r2SCANh predicts that CsRbInGaO4 in I-4 (remark: doubtful: it includes the strain energy of another functional's geometry) has a ΔE_mix vs. I-4 CsRbGa2O4 and I-4 CsRbIn2O4 of 6.167 meV per atom.